Sn₃Si₂C₃ in P3m1, No. 156, at the lattice parameters of Ge₃Si₂C₃ by GGA-PBE => mean nearest-neighbour (NN) spacing 1.937 Å, average distance from the Sn site to its first coordination shell 2.216 Å